Experiment gives SiC (3C, F-43m) a smallest direct gap of 6.0 eV (298 K). Within WC, SiC in P42/mnm is found to have a calculated smallest valence-to-conduction band gap at the same k-point of 2.775 eV.